orthorhombic AlBN$_{2}$ (Pmc2$_{1}$), -3.6% biaxial strain in the (100) plane by DFT (PBEsol) => E$_{strained}$ − E$_{unstrained}$ 45.06 meV per atom, mean biaxial stress (tension positive) -25.28 GPa
tetragonal La$_{2}$ScInN (P4/mmm) by DFT (r2SCAN) => mass per unit volume 6.181 g cm⁻³, mean nearest-neighbour distance 2.624 angstrom, mean nearest-neighbour (NN) distance of scandium for a coordination number of 2 2.241 angstrom, mean nearest-neighbour (NN) distance of lanthanum for a coordination number of 2 2.601 angstrom
RbCd4P2Bi (R-3m) by HSEsol+SOC => theoretical energy band gap 0.0 eV
tetragonal Zr$_{2}$RhAu (P4/mmm) by PBEsol+DMFT => highest long-lived on-site d-electron moment in the paramagnetic (PM) phase 0.080 μ_B, largest unscreened (instantaneous) d-shell local moment 1.219 μ_B, effective mass enhancement 1.034
monoclinic Al$_{4}$N$_{3}$P (Pm) by PET-OMat-S (machine-learned potential) => B$_{0}$ 145 GPa
cubic Tl$_{2}$SiCl$_{6}$ (Fm$\bar{3}$m) by MS2 => ΔE$_{f}$ -1.1 eV per atom
monoclinic Sn$_{2}$Sb$_{2}$Te$_{5}$ (Cm) by DFT (LDA) => atomic volume 32 Å³ per atom
ScRhPt2 (P4/mmm), +1% [100] uniaxial strain by HISS (remark: without LO-TO splitting) => maximum zone-center phonon frequency (no LO-TO splitting) 251 cm⁻¹
triclinic Rb$_{2}$LuGaBrCl$_{5}$ (P1) by DFT (LDA) (remark: doubtful: it includes the strain energy of another functional's geometry) => ΔE$_{mix}$ vs. R$\bar{3}$ Rb$_{2}$LuGaBr$_{6}$ and R$\bar{3}$ Rb$_{2}$LuGaCl$_{6}$ -2.542 meV per atom
hexagonal LaAgAs (P$\bar{6}$m2) by DFT (PBEsol) => mass per unit volume 7.708 g cm⁻³, mean nearest-neighbour distance 2.785 angstrom, lattice constant a 4.400 angstrom, lattice parameter c 4.133 angstrom, avg. NN distance at the Ag site (3 neighbors) 2.541 angstrom
orthorhombic Ta$_{2}$WVC$_{4}$ (Cmmm) by DFT (PBEsol) => atomic volume 10 Å³ per atom
rhombohedral arsenic selenide (As$_{2}$Se$_{3}$) (R$\bar{3}$m), +3.6% biaxial strain in the (0001) plane by HSE06+D3 => out-of-plane strain ε$_{⊥}$ for the (0001) orientation -3.538 %